- one Ni adatom on the Cu(110) surface biaxially compressed by 3%: r²SCAN+rVV10 energy change on exchange with a surface atom -0.266 eV